Computed values

At the r2SCAN+rVV10 shifted to the HSE06 gap level, rhombohedral Tl$_3$Cr$_2$O$_8$ (R-3m) shows a refractive index at long wavelengths of 2.79, an electronic permittivity of 7.81, a refractive index at 589 nm of 2.61, a birefringence at long wavelengths of 0.294, a birefringence at 589 nm of 0.275 and an onset of direct absorption at 1 per μm of 0.91 eV.